DFT results

Tl2YbCl4 in I4/mmm by DFT-PBEsol → computed band gap 0.24 eV
Zr₂VMoGa₂ in P-4m2, no. 115 by DFT (LDA) → density of states within about 0.2 eV of the Fermi level 0.644 states/eV per atom
Y₄CNS₂ in P2/m, no. 10 by DFT (LDA) → density of states within about 0.2 eV of the Fermi level 0.206 states/eV per atom
Mg₂PtSi in P6₃/mmc, no. 194, with the lattice vectors of Mg₂PtAl by DFT-HSE06 → computed band gap 0.00 eV
YBO₂S in Cmc2₁, no. 36 by evGW0@r²SCAN → computed band gap 5.44 eV
Ir₂CuTa in Fm-3m, no. 225 by r²SCAN+D3(BJ) → formation energy -0.45 eV per atom
LiO₂Cl in Cmcm, no. 63 by DFT (LDA) → mean electronic relative permittivity 2.706, long-wavelength refractive index (mean over directions) 1.645
Mg3Zn3S2Te3Se in Cm, +2% uniaxial strain along [010], other dimensions held by DFT-PBEsol → energy relative to the unstrained cell 2.586 meV/atom, uniaxial stress, positive in tension 1.571 GPa